Computed values

MgCu₂Au₂ in C2/m, no. 12; r²SCAN; N(EF) including spin-orbit coupling: 0.28 per eV per atom
Sr3IrSb3 in C2/m, 121Sb Mössbauer spectrum; r2SCAN+rVV10; average isomer shift relative to InSb: 0.90 mm/s
Zr₂NiP in P2₁/m, no. 11; r²SCAN; average interband ε₂ between 800 and 2500 nm: 33
Pt₁₂Al₃Sb in P4/mmm, no. 123; r²SCAN; N(EF) including spin-orbit coupling: 0.36 per eV per atom
NbRuRhSn in I-4m2; r²SCAN; modulus of rigidity: 79.2 GPa; Young modulus: 213 GPa; negative ratio of transverse to axial strain: 0.34; density: 10.7 g/cm3; bulk modulus (K): 224 GPa; universal elastic anisotropy index: 0.81
Ta₄Nb₄Pt in I4/mmm, no. 139; r²SCAN; average volume of tantalum atoms by Bader partitioning: 17.3 Å^3; average volume of niobium atoms by Bader partitioning: 16.8 Å^3; average volume of platinum atoms by Bader partitioning: 22.2 Å^3
MgMnSnO₄ in Imma, no. 74; HSE06; calculated Eg^dir: 2.88 eV; bandgap calculated with spin–orbit coupling (SOC): 2.88 eV
Li₂PbSnCl₈ in P1̄, no. 2; r2SCAN+rVV10; effective electron mass at 27° to the b* axis: 2.0 m0; me* (13° from [101̄]): 3.5 m0; me* (17° from [111]): 36 m0